compound	functional	shortest interfacial contact distance [angstrom]	interface dipole [eV]
film of cubic titanium nitride (100) on rhombohedral RbTmS2 (10-14)	r²SCAN+rVV10	2.46	0.355